Relaxed structures from a DFT study of an O vacancy near the interface of GeO2 on Ge(110)

They can include metastable forms and reference structures, such as a clean host or a free molecule. Learned potentials proposed many of the starting structures, and made any amorphous part.

A periodic cell (Ge254H8O141, charge -2), relaxed in HSE06:
403
Lattice="11.3532 12.0419 0 -11.3532 12.0419 0 -0.2367 0.3268 27.2834" pbc="T T T"
Ge -2.87 6.14 0.745
Ge 2.63 6.185 0.709
Ge -8.575 14.174 0.689
Ge 2.768 14.157 0.704
Ge -2.878 18.181 0.734
Ge -8.695 10.091 0.8
Ge -2.951 10.123 0.808
Ge 2.647 10.095 0.809
Ge 8.403 10.126 0.781
Ge -10.01 12.2 0.843
Ge 1.317 12.188 0.85
Ge 2.623 18.222 0.764
Ge 1.328 4.103 0.875
Ge -4.266 12.173 0.916
Ge 7.093 12.176 0.924
Ge -4.111 16.048 0.881
Ge 7.261 16.042 0.877
Ge 1.327 16.13 0.891
Ge -4.296 8.115 1.041
Ge 1.197 8.143 1.032
Ge 7.05 8.12 1.005
Ge -2.714 14.02 0.971
Ge 8.659 14.011 0.966
Ge 1.192 20.192 1.034
Ge 4.223 6.113 2.688
Ge -7.097 14.175 2.698
Ge 4.251 14.163 2.711
Ge 4.232 18.149 2.719
Ge -1.477 6.113 2.827
Ge -7.19 10.11 2.807
Ge -1.533 10.143 2.84
Ge 4.157 10.114 2.809
Ge -5.767 12.119 2.827
Ge 5.589 12.116 2.835
Ge 5.714 16.147 2.811
Ge -5.643 16.159 2.815
Ge -1.478 18.152 2.813
Ge -1.534 22.191 2.817
Ge -0.007 4.138 2.93
Ge 5.619 8.122 2.946
Ge -11.357 12.094 2.9
Ge -0.016 12.098 2.916
Ge -0.01 16.175 2.939
Ge -1.349 2.095 2.962
Ge -5.729 8.119 2.988
Ge -0.118 8.144 3.041
Ge -1.362 14.14 2.965
Ge -0.127 20.189 3.036
Ge -8.529 14.149 4.745
Ge 2.839 6.107 4.779
Ge 8.449 10.139 4.842
Ge -4.335 12.134 4.834
Ge 7.016 12.131 4.844
Ge 2.826 14.143 4.765
Ge -2.89 18.148 4.839
Ge 2.842 18.148 4.797
Ge 1.417 4.119 4.895
Ge -2.892 6.103 4.858
Ge 1.396 8.104 4.943
Ge 7.046 8.118 4.912
Ge -8.54 10.105 4.858
Ge -2.905 10.139 4.867
Ge 2.811 10.108 4.866
Ge -9.93 12.119 4.872
Ge 1.415 12.116 4.886
Ge -2.896 14.138 4.872
Ge 8.461 14.13 4.868
Ge 7.043 16.144 4.874
Ge -4.312 16.152 4.871
Ge 1.423 16.155 4.901
Ge 1.396 20.145 4.932
Ge -4.305 8.116 4.969
Ge 4.224 6.111 6.83
Ge -11.386 12.128 6.849
Ge -5.724 12.136 6.844
Ge -7.146 14.142 6.796
Ge 4.208 14.132 6.822
Ge 4.232 18.15 6.845
Ge -1.456 22.164 6.828
Ge -1.46 2.091 6.862
Ge -0.038 4.098 6.88
Ge -1.464 6.101 6.876
Ge -0.041 8.102 6.921
Ge 5.647 8.106 6.894
Ge -7.122 10.111 6.862
Ge -1.457 10.117 6.854
Ge 4.225 10.11 6.871
Ge -0.037 12.13 6.873
Ge 5.632 12.131 6.862
Ge -1.458 14.136 6.862
Ge -5.717 16.141 6.869
Ge -0.027 16.141 6.88
Ge 5.637 16.135 6.877
Ge -1.456 18.138 6.853
Ge -0.042 20.145 6.903
Ge -5.704 8.107 6.971
Ge -8.57 10.106 8.844
Ge 8.484 10.103 8.833
Ge -4.274 12.128 8.82
Ge 7.071 12.122 8.849
Ge -8.578 14.134 8.804
Ge 2.785 14.127 8.841
Ge 1.368 4.113 8.886
Ge -2.857 6.096 8.919
Ge 2.803 6.099 8.851
Ge 1.373 8.094 8.915
Ge 7.07 8.094 8.861
Ge -2.865 10.108 8.871
Ge 2.787 10.111 8.869
Ge -9.987 12.123 8.86
Ge 1.367 12.117 8.882
Ge -2.857 14.138 8.868
Ge 8.492 14.132 8.872
Ge -4.285 16.141 8.865
Ge 1.38 16.146 8.892
Ge 7.067 16.134 8.878
Ge -2.854 18.142 8.88
Ge 2.805 18.144 8.853
Ge 1.371 20.134 8.897
Ge -4.281 8.096 8.974
Ge -7.109 10.096 10.812
Ge 4.25 10.058 10.829
Ge -5.724 12.12 10.781
Ge 5.629 12.089 10.828
Ge -7.136 14.137 10.784
Ge 4.218 14.107 10.84
Ge -5.731 16.145 10.838
Ge -1.47 22.129 10.844
Ge -1.436 2.124 10.872
Ge -0.016 4.126 10.927
Ge 4.221 6.12 10.861
Ge -0.007 8.096 10.95
Ge 5.705 8.085 10.866
Ge -1.438 10.086 10.868
Ge -0.033 12.107 10.907
Ge -1.424 14.153 10.865
Ge 5.627 16.119 10.86
Ge -0.032 16.165 10.902
Ge 4.214 18.123 10.879
Ge -0.039 20.138 10.9
Ge -0.072 24.149 10.851
Ge -1.483 6.108 10.979
Ge -5.709 8.087 10.991
Ge -1.506 18.144 10.958
Ge -4.188 12.126 12.675
Ge 7.152 12.065 12.739
Ge 8.413 9.956 12.785
Ge -8.473 10.137 12.821
Ge -9.953 12.086 12.804
Ge -8.568 14.104 12.773
Ge 8.438 14.125 12.822
Ge -2.898 14.181 12.811
Ge 1.419 4.108 12.935
Ge 1.5 8.126 12.906
Ge -2.855 10.073 12.86
Ge 3.005 10.093 12.934
Ge 1.466 12.025 12.861
Ge 2.8 14.08 12.853
Ge -4.425 16.148 12.903
Ge 1.368 16.093 12.928
Ge 6.945 16.108 12.922
Ge 2.792 18.124 12.892
Ge -3.076 18.227 12.902
Ge 1.441 20.164 12.87
Ge -2.961 6.081 13.006
Ge 2.912 6.128 12.97
Ge -4.348 8.127 13.081
Ge 6.742 8.137 13.087
Ge -5.506 12.314 14.664
Ge -0.081 24.009 14.746
Ge -1.527 1.894 14.823
Ge -1.443 10.028 14.847
Ge -7.001 10.371 14.8
Ge -0.02 11.993 14.813
Ge 5.846 12.09 14.769
Ge 4.233 13.925 14.846
Ge -1.492 13.964 14.808
Ge -7.158 14.108 14.763
Ge -0.208 16.06 14.85
Ge -1.532 18.123 14.832
Ge -0.066 20.079 14.797
Ge -1.501 22.039 14.761
Ge -0.148 3.955 14.874
Ge -1.407 6.062 14.941
Ge 0.008 8.07 14.855
Ge 5.42 16.096 14.91
Ge -5.974 16.273 14.882
Ge 4.325 6.512 15.041
Ge 4.475 10.041 14.996
Ge 4.153 18.236 14.957
Ge -5.847 8.243 15.146
Ge 6.06 8.192 15.877
H 8.993 10.013 16.029
H -2.344 10.017 16.084
O -8.172 10.679 16.087
O -4.344 12.376 16.054
O -8.273 13.644 16.083
O -4.665 15.977 16.078
O 6.72 16.027 16.126
O 3.197 10.54 16.164
O 6.954 12.249 16.207
O 3.174 13.512 16.224
O 3.06 6.419 16.329
O -10.572 11.898 16.3
O 0.761 16.159 16.349
O 3.03 18.256 16.342
O 0.855 3.99 16.35
O 0.825 8.21 16.431
O 0.822 11.92 16.374
O -2.322 18.363 16.43
O 0.784 20.113 16.364
O -2.245 6.295 16.507
Ge -8.894 12.136 16.701
Ge 8.403 13.145 16.679
Ge -2.938 13.281 16.659
O -5.207 8.209 16.817
Ge 2.515 11.994 16.81
H -5.022 11.447 17.2
Ge 2.041 7.377 17.346
Ge 2.02 19.323 17.269
O 5.466 8.145 17.619
O -5.689 10.934 17.7
H 6.136 11.4 17.726
O -0.305 14.011 17.748
O -0.175 1.865 17.784
O 9.235 12.002 17.766
O -2.18 12.095 17.754
Ge 6.921 15.689 17.816
Ge -4.497 15.763 17.786
Ge 0.269 3.527 17.919
O 7.993 14.341 17.903
O -3.436 14.405 17.916
Ge 0.184 15.661 17.914
Ge -2.258 17.904 18.102
O 2.885 20.599 18.066
Ge -2.185 5.757 18.158
Ge -5.23 9.343 18.17
O 5.401 11.018 18.229
O 1.264 6.223 18.415
O -8.654 12.269 18.415
O -1.079 4.467 18.465
O -3.751 5.069 18.55
O 2.672 8.557 18.458
O 2.652 12.082 18.54
O -1.104 16.672 18.492
O -3.81 17.193 18.498
O 1.316 18.368 18.545
O 5.445 15.204 18.61
O -5.99 15.344 18.592
O -3.608 9.241 18.819
Ge 5.718 9.399 18.784
Ge 10.424 12.717 18.817
Ge -1.001 12.813 18.821
O 1.538 3.584 19.109
O 1.486 15.648 19.06
O -1.969 19.304 19.124
O 7.439 9.42 19.189
O -1.859 7.07 19.273
O 0.151 23.531 19.418
O -6.257 9.013 19.542
O 0.027 11.575 19.468
O 3.813 17.278 19.462
Ge 2.033 5.176 19.574
O 3.778 5.386 19.58
Ge 2.074 17.19 19.588
Ge -7.968 8.87 19.702
Ge -9.513 11.702 19.81
Ge 1.711 11.652 19.93
Ge -3.08 8.086 19.998
Ge 4.789 15.95 20.033
Ge -6.601 16.05 20.055
Ge -3.144 20.189 20.064
Ge 3.027 8.723 20.169
O 4.732 9.071 20.201
O 9.873 13.65 20.169
O -1.534 13.78 20.161
O -4.422 7.059 20.407
O -8.837 10.211 20.381
O -4.411 19.06 20.432
O 2.144 10.151 20.682
O 3.137 19.659 20.879
O -7.716 15.12 20.995
O 3.68 15.051 21.004
O 6.133 16.391 21.042
O -9.401 12.859 21.107
O -5.248 16.408 21.082
O 1.482 5.598 21.158
O 1.912 12.88 21.153
O 1.507 17.46 21.209
O -3.85 12.787 21.333
O 7.493 12.805 21.352
O -2.607 8.941 21.452
Ge -4.689 5.884 21.63
O -6.681 12.563 21.645
Ge 9 13.622 21.644
Ge -2.382 13.664 21.648
O -2.566 20.896 21.566
O 4.651 12.482 21.721
Ge -4.698 17.931 21.685
Ge 1.997 7.129 21.834
Ge -8.032 13.636 21.831
Ge 3.32 13.59 21.864
Ge 1.979 18.955 21.954
O -2.621 3.224 22.077
O -2.718 15.282 22.129
O 0.469 7.925 22.199
O -5.08 10.4 22.171
O 6.349 10.393 22.236
O 0.566 19.951 22.167
Ge -5.135 12.145 22.309
Ge 6.234 12.132 22.342
O -6.014 6.528 22.576
O 5.32 6.602 22.57
O -3.293 5.726 22.676
Ge -3.655 9.543 22.725
Ge 7.75 9.521 22.82
O -3.333 17.775 22.766
O -1.358 13.045 22.908
O 10.016 13.004 22.913
O -0.012 10.584 23.041
O 0.031 22.576 23.024
Ge -2.727 4.262 23.449
O 2.66 6.607 23.394
O -8.483 13.939 23.49
O 2.883 13.93 23.521
Ge -2.748 16.304 23.516
O 2.666 18.525 23.5
Ge 0.2 8.952 23.561
O -2.832 10.775 23.611
Ge 0.251 20.948 23.551
O 8.59 10.736 23.711
Ge -1.288 11.54 23.74
O -4.151 8.296 23.813
Ge 10.133 11.509 23.754
O 7.204 8.297 23.912
O -4.989 12.789 23.927
Ge -5.606 7.371 24.029
O 6.399 12.796 23.952
Ge 5.724 7.395 24.056
O -1.173 4.535 24.183
O -1.167 16.554 24.202
O -1.238 8.432 24.444
O -6.789 15.935 24.354
O 4.56 15.949 24.373
O -1.194 20.412 24.41
O -6.902 8.416 24.58
O 4.433 8.465 24.567
O 7.433 15.787 24.618
O 1.535 8.779 24.703
Ge -8.302 15.143 24.741
O -3.918 15.798 24.712
O 1.574 20.777 24.704
O 1.762 4.292 24.76
Ge 3.064 15.133 24.768
O 1.752 16.296 24.808
Ge 2.02 7.089 24.933
H -7.375 12.291 25.02
H 3.994 12.313 25.019
Ge 2.04 19.095 25.01
O 0.202 2.193 25.164
Ge 0.086 3.949 25.233
O -5.227 6.194 25.244
O 0.186 14.191 25.177
Ge 5.96 16.506 25.238
Ge -5.9 12.198 25.311
Ge 5.465 12.221 25.326
Ge 0.077 15.943 25.261
Ge -5.425 16.505 25.265
O -5.287 18.235 25.254
O 0.429 6.408 25.403
O -0.964 11.688 25.434
O -0.836 23.728 25.431
O 0.446 18.429 25.466
O -5.377 10.536 25.598
O 5.978 10.558 25.624
Ge -0.91 7.473 25.868
Ge -0.901 19.501 25.876
Ge -6.591 9.362 26.025
Ge 4.748 9.39 26.023
O 3.043 6.763 26.311
O -8.143 14.379 26.307
O 3.226 14.368 26.335
Ge -0.475 1.093 26.355
O -2.268 6.565 26.44
Ge -0.519 13.106 26.366
O -2.27 18.603 26.43
O 3.07 18.793 26.379
O -7.972 10.265 26.58
O 3.374 10.293 26.59
H -2.309 10.409 26.849
H 9.042 10.432 26.819
O -5.407 13.034 26.752
O 5.948 13.055 26.771
O -2.007 13.938 26.8
O 9.36 13.91 26.793
O -0.211 4.282 26.932
O -5.628 16.129 26.942
O 5.773 16.119 26.914
O -0.219 16.295 26.957
O -0.4 20.589 27.141
O -5.933 8.303 27.215
O 5.415 8.299 27.179
O -0.402 8.537 27.152
